With transition-state theory on r2SCAN+rVV10, we obtain for the reaction N-H* + Ru(EtCp)2 → N-Ru(EtCp)* + EtCpH (Ru(EtCp)2 = bis(ethylcyclopentadienyl)ruthenium) at a full inhibitor layer of methanesulfonic acid (bound by MeSO3H + NH2* → CH3SO3* + NH3; 3.4 per nm²) on amorphous Si$_{3}$N$_{4}$ with 4.3 NH$_{2}$ and 4.3 NH per 100 Å² of surface (10 Pa gas pressure, 1.16 nm² cell) (remark: not checked against measurements; a higher saddle may lie on the way; its edge-sharing tetrahedra may be unusually reactive; one patch of a glass that a learned potential made; the slab has a lower form; with estimated vibrations) a base-10 logarithm of the per-site net rate in s⁻¹ at 150 °C, assuming no competing reactions of -43.8, a base-10 logarithm of the per-site net rate in s⁻¹ at 250 °C, assuming no competing reactions of -35.7 and a base-10 logarithm of the per-site net rate in s⁻¹ at 350 °C, assuming no competing reactions of -30.2. Calculations on the reaction O-[C2H6ClSi]* + MoO2Cl2 → O-MoOCl2(O[C2H6ClSi])* at a full inhibitor layer of dichlorodimethylsilane (bound by SiMe2Cl2 + H* → SiC2H6Cl* + HCl; 3.6 per nm²), less one molecule per cell, on a-Al$_{2}$O$_{3}$ slab with 7.2 surface OH per nm² (10 Pa gas pressure, 1.11 nm² cell) with transition-state theory on r2SCAN+rVV10 (remark: not checked against measurements; one patch of a glass that a learned potential made; the product can fall back, so it assumes a further step that takes 1 s; the slab has a lower form; with estimated vibrations) yield a base-10 logarithm of the per-site net rate in s⁻¹ at 250 °C, assuming no competing reactions of -4.1, a base-10 logarithm of the per-site net rate in s⁻¹ at 400 °C, assuming no competing reactions of -6.3 and a base-10 logarithm of the per-site net rate in s⁻¹ at 550 °C, assuming no competing reactions of -7.7. With transition-state theory on r2SCAN+rVV10, we obtain for the reaction OH* + nPrCOOH → C4H7O2* + H2O (nPrCOOH = butanoic acid) on SiOCH, modeled as methylated amorphous SiO$_{2}$ with 2.8 Si-CH$_{3}$ and 1.4 OH per nm² (10 Pa gas pressure, 1.45 nm² cell) (remark: this method missed its lab check on sticking probabilities; one patch of a glass that a learned potential made; the slab may have a lower form) a base-10 logarithm of the per-site net rate in s⁻¹ at 150 °C, assuming no competing reactions of 0.1, a base-10 logarithm of the per-site net rate in s⁻¹ at 250 °C, assuming no competing reactions of -0.3, a base-10 logarithm of the per-site net rate in s⁻¹ at 350 °C, assuming no competing reactions of -0.5 and a base-10 logarithm of the per-site net rate in s⁻¹ at 450 °C, assuming no competing reactions of -0.6. Calculations on the reaction RuCpEt(CO)2 → Ru(C5H5)(CO)2* + Et* (RuCpEt(CO)2 = dicarbonyl(cyclopentadienyl)(ethyl)ruthenium) on W(110) (clean surface) (10 Pa gas pressure, 1.13 nm² cell) with transition-state theory on optB88-vdW//r2SCAN+rVV10 (remark: r2SCAN+rVV10 missed its lab check on sticking probabilities; with estimated vibrations) yield a base-10 logarithm of the per-site net rate in s⁻¹ at 150 °C, assuming no competing reactions of 4.2, a base-10 logarithm of the per-site net rate in s⁻¹ at 250 °C, assuming no competing reactions of 4.2, a base-10 logarithm of the per-site net rate in s⁻¹ at 350 °C, assuming no competing reactions of 4.1 and a base-10 logarithm of the per-site net rate in s⁻¹ at 450 °C, assuming no competing reactions of 4.1.